Simulation summary

formula & space group & system & observed & theory & remark & result \\
\hline
Al$_2$NP(11-20) & P3m1 & 3.5 Å slab & - & PET-OMat-S (machine-learned potential) & - & E$_{surf}$ 0.35 J/m2 \\
TaWMo(11-20) & P3m1 & 11.3 Å slab & - & PBE & - & work function Φ 4.62 eV \\
MoReS4 & Pm & - & - & PBE+D3(BJ) & - & DOS near E$_F$ (about ±0.2 eV) 0.467 states/eV per atom \\
ordered Sn$_{0.5}$Ge$_{0.5}$Se & Pmn2$_1$ & - & - & GW (G₀W₀@PBE) & - & theoretical energy band gap 0.83 eV \\
fcc copper & - & neutral C at an interstitial site, supercell size: 27 atoms, reference: pure elements & - & PBEsol & doubtful & formation energy 2.76 eV \\
Zr$_3$Ti$_4$N$_7$ & Immm & Sn atom occupying a Ti lattice site (site 2 of 2), 12.5% Sn doping & - & PBE & - & DOS near E$_F$ (about ±0.4 eV) 0.430 states/eV per atom \\
KCoO$_2$ & Cmme & - & - & PBEsol & - & lattice parameter along the a axis 5.304 angstrom; lattice parameter b 5.306 angstrom; unit-cell edge length c 7.888 angstrom \\
Sn$_2$Si$_4$C$_3$Ge$_3$ & P3m1 & neutral Sn monovacancy (4-fold site), 36 atoms per supercell & - & PBEsol & - & average outward displacement of the defect's nearest neighbors 0.244 angstrom; greatest distance moved by any host atom 0.294 angstrom \\
3R-calcium disilicide(11-20) & R-3m & 5.7 Å slab & - & r²SCAN & - & E$_{surf}$ 1.11 J/m2 \\
bismuth(III) telluride & R-3m & isolated sheet, 1-layer-thick film & Bi2Te3 (R-3m): electron affinity = 5.2 eV & PBE & - & electron affinity χ 4.28 eV \\
KHgAs & P63/mmc & - & - & HSE06 & - & theoretical energy of the lowest unoccupied state relative to the highest occupied state 0.057 eV \\
ordered GaAs$_{0.75}$Sb$_{0.25}$ & R3m & neutral As monovacancy (site 2 of 3), supercell size: 32 atoms, reference: pure elements & - & PBE+D3(BJ) & doubtful: it includes the strain energy of another functional's geometry & formation energy 2.89 eV \\
NbWS$_4$ & P-6m2 & Ta atom occupying a Nb lattice site, substituted fraction x = 1/4 & - & PBE+D3(BJ) & - & lattice parameter along the a axis 3.224 angstrom; unit-cell edge length c 12.00 angstrom; avg. dopant–NN distance (6 neighbors) 2.447 angstrom; atomic volume change ΔΩ/Ω$_0$ 0.156 % \\
Co$_2$ZnSn & P4/mmm & - & - & PBEsol & - & V/N 12.9 Å3/atom \\
ordered Zr$_{0.75}$Ti$_{0.25}$N & Pmmm & neutral Ti monovacancy, 32 atoms per supercell & - & PBE & - & DOS near E$_F$ (about ±0.4 eV) 0.366 states/eV per atom \\
Sc2CO & R-3m & neutral Sc vacancy, 28-atom cell & - & r²SCAN & - & average outward displacement of the defect's nearest neighbors 0.143 angstrom; greatest distance moved by any host atom 0.200 angstrom \\
RuCuAl$_4$ & I422 & neutral antisite Ru on the Cu sublattice, 24 atoms per supercell & - & r²SCAN & - & DOS near E$_F$ (about ±0.4 eV) 0.457 states/eV per atom \\
RuPd$_2$NiGe$_2$ & P-4m2 & Mn atom occupying a Ru lattice site, substituted fraction x = 1/4 & - & SevenNet-l3i5 (machine-learned potential) & - & substitution energy E$_{sub}$ -0.12 eV \\
Na$_6$ZnSe$_4$ & P6$_3$mc & - & - & PBEsol & - & V/N 24.1 Å3/atom \\
zincblende gallium(III) nitride & - & C atom occupying a N lattice site, substituted fraction x = 1/16 & - & PBE & doubtful & substitution energy E$_{sub}$ 3.25 eV \\
ordered Cd$_{0.5}$Hg$_{0.5}$Se$_{0.25}$Te$_{0.75}$ & R3m & - & - & r²SCAN & - & lattice parameter along the a axis 4.581 angstrom; unit-cell edge length c 44.70 angstrom \\
FeCuSrO3 & Amm2 & (010) face, 3.9 Å film & - & PBE & - & net magnetization 0.60 μB per atom \\
TiNb$_2$Mo$_4$ & Cm & neutral Ti monovacancy, 28 atoms per supercell & - & PBEsol & - & average outward displacement of the defect's nearest neighbors -0.012 angstrom; greatest distance moved by any host atom 0.073 angstrom \\
Ti$_2$CN & R-3m & - & - & LDA & - & ΔE$_f$ -1.59 eV per atom \\